DFT results

At the DFT (r2SCAN) level, a B_Si-N_C pair in zinc-blende carborundum (3C polytype, charge 0, C3v symmetry, atom: the defect's B, with 3 C as neighbours) shows a highest single-atom vibrational wavenumber with all other atoms frozen of 731 1/cm, a single-atom vibrational frequency along the axis of intermediate stiffness with all other atoms frozen of 729 1/cm and an Einstein-oscillator wavenumber ν̃_E for one atom vibrating along its axis of smallest force constant in an otherwise rigid lattice of 508 1/cm.